According to transition-state theory on rev-vdW-DF2//r²SCAN+rVV10, the reaction Ru(EtCp)2 → C14H17Ru* + H* (by C-H scission, on the surface's metal atoms; Ru(EtCp)2 = bis(ethylcyclopentadienyl)ruthenium) at a full inhibitor layer of methanesulfonic acid (bound by MeSO3H → CH3SO3* + ½ H2; 5.6 per nm²) on clean TiN(100) surface (1.78 nm² slab cell, gas phase at 10 Pa) (remark: not checked against measurements; a surface atom is drawn up, over an unknown barrier; from a constrained structure, not a true saddle; its electronic state is in doubt; with estimated vibrations) has an Ea(from adsorbed state, 250 °C) in the Arrhenius rate law of 6.68 eV, a log10[k(250 °C)/s⁻¹] for the adsorbed precursor state reacting of -50.8 and a log10 γ (γ = reaction probability per collision) at 250 °C of -64.4. At the transition-state theory on optB88-vdW//r²SCAN+rVV10 level, the reaction MoOF4 → MoOF3* + F* at a full inhibitor layer of acetic acid (bound by AcOH → C2H3O* + O* + ½ H2; 3.9 per nm²) on bare Mo(110) (1.54 nm² cell, gas at 10 Pa) (remark: not checked against measurements; the product can fall back, so it assumes a further step that takes 1 s; with estimated vibrations) shows a base-10 logarithm of the per-site net rate in s⁻¹ at 250 °C, assuming no competing reactions of -1.9, a base-10 logarithm of the per-site net rate in s⁻¹ at 400 °C, assuming no competing reactions of -3.2 and a base-10 logarithm of the per-site net rate in s⁻¹ at 550 °C, assuming no competing reactions of -5.0. At the rev-vdW-DF2//r²SCAN+rVV10 level, SiH2I2 adsorbed on a full inhibitor layer of butanethiol (bound by BuSH → C4H9S* + ½ H2; 6.1 per nm²), less one molecule per cell, on bare W(110) (1.48 nm² cell) (remark: not checked against measurements; the reference layer relaxed to a lower form) shows an energy change on adsorption of the intact molecule (negative if bound) of -0.38 eV. According to transition-state theory on rev-vdW-DF2//r²SCAN+rVV10, (1-ethyl-1,4-cyclohexadiene)(ethylbenzene)ruthenium adsorbed on a full inhibitor layer of aniline (bound by aniline → C6H6N* + ½ H2; 5.4 per nm²), less one molecule per cell, on clean copper (111) surface (1.48 nm² slab cell, gas phase at 10 Pa) (remark: not checked against measurements; with estimated vibrations) has a log10 of the equilibrium fractional coverage by the intact molecule at 250 °C, ignoring reactions of -10.2. At the optB88-vdW//r²SCAN+rVV10 level, the reaction MoCl5 → MoCl4* + Cl* at a full inhibitor layer of 3-hexyne (bound by hexyne → C6H10*; 0.6 per nm²) on amorphous RuO2 film on Ru(0001) bearing 3.8 OH/nm² (model of the native oxide on Ru) (surface cell area 1.57 nm²) (remark: not checked against measurements; from a constrained structure, not a true saddle; its electronic state is in doubt; one patch of a glass that a learned potential made) shows a ΔETS (vs. separated reactants) of -1.87 eV, an Ea from the adsorbed state of 0.08 eV and a change in transition-state energy due to the inhibitor (inhibited − uninhibited, most favorable site on each) of 0.12 eV. According to r²SCAN+rVV10, tricarbonyl(trimethylenemethane)ruthenium adsorbed on a full inhibitor layer of pyridine (bound by pyridine → C5H4N* + ½ H2; 4.2 per nm²), less one molecule per cell, on bare Pt(111) (1.67 nm² cell) (remark: it binds more strongly between the inhibitors) has a nearest-neighbor distance from the molecule's C to inhibitor H of 2.70 Å, a precursor Ru height relative to the top of the undisturbed layer (highest heavy atom) of 1.9 Å and a sum of the Bader net atomic charges over the adsorbed molecule of -0.03 e. According to r²SCAN+rVV10, the reaction HfCl4 → HfCl3* + Cl* at a full inhibitor layer of aniline (bound by aniline + OH* → C6H6N* + H2O; 3.3 per nm²) on hydroxylated hexagonal La2O3(0001), with 10.0 OH per nm² (1.20 nm² cell) (remark: not checked against measurements; from a constrained structure, not a true saddle; other bonds change too; the slab has a lower form; the surface has many forms, and lower ones may exist; the top may be a constrained point on the way into the layer) has a ΔETS (vs. separated reactants) of 0.03 eV and a change in transition-state energy due to the inhibitor (inhibited − uninhibited, most favorable site on each) of 3.22 eV. At the transition-state theory on ωB97M-V//r²SCAN+rVV10 level, Co(CO)3(NO) adsorbed on a full inhibitor layer of (dimethylamino)trimethylsilane (bound by SiMe3(NMe2) + H* → SiC3H9* + C2H7N; 2.8 per nm²), less one molecule per cell, on a-SiO2 (4.1 OH/nm²) (1.45 nm² slab cell, gas phase at 10 Pa) (remark: not checked against measurements; its electronic state is in doubt; one patch of a glass that a learned potential made; the slab has a lower form; with estimated vibrations) shows a log10 of the equilibrium fractional coverage by the intact molecule at 250 °C, ignoring reactions of -7.6.